Computed values

amorphous indium gallium zinc oxide with an atomic ratio of In:Ga:Zn = 1:4:1, O atom (bonded to 2 Ga and 1 Zn; 2.83 Å from the defect) at an O vacancy holding two H (charge +2; as one H on metal and a hydroxyl; the missing O was bonded to 3 Ga; nearest metals Ga at 1.8 Å, Ga at 2.4 Å, Ga at 2.8 Å, Ga at 2.9 Å and Ga at 3.1 Å) by LAK on r2SCAN geometries (remark: such values missed their lab check; a learned potential made the glass) -> ¹⁷O NMR quadrupolar coupling parameter C_Q 4.88 MHz